GGA-PBE predicts that CdF<sub>2</sub> (space group Fm-3m, no. 225) (in the HgF<sub>2</sub> lattice) has a bulk elastic modulus of 60 GPa. In the lab, unstrained CdF2 (Fm-3m) shows a bulk modulus of 105.4 GPa (adiabatic).
PET-OMat-S (machine-learned potential) predicts that TaV3O8 (space group Pmmm) has a bulk elastic modulus of 219 GPa.
GFN1-xTB (tight binding) predicts that NaCl-type InP has a bulk elastic modulus of 100 GPa. Experiment gives InP (Fm-3m) a bulk modulus of 130 GPa (6-coordinate, high-pressure phase).
PET-OMat-S (machine-learned potential) gives In<sub>2</sub>NSe (space group R-3m, no. 166) a bulk elastic modulus of 87 GPa.